{"compound": "CaZnZr2N4", "space_group": "Cmcm", "system": "at 300 K", "method": "DFT (r2SCAN)", "lattice thermal conductivity [W/(m K)]": 2.9, "isotopically pure lattice thermal conductivity [W/(m K)]": 2.9, "lattice thermal conductivity in 100 nm grains [W/(m K)]": 2.5, "lattice thermal diffusivity [mm²/s]": 1.1, "isochoric heat capacity [MJ/(m³ K)]": 2.57, "heat capacity weighted anharmonic linewidth percent of frequency": 5.0}
{"compound": "Ba2P2TeO9", "space_group": "No. 2", "method": "DFT (r2SCAN)", "mean on site force constant (Ba) [N/m]": 98, "mean on site force constant (P) [N/m]": 990, "mean on site force constant (Te) [N/m]": 375, "mean on site force constant (O) [N/m]": 300}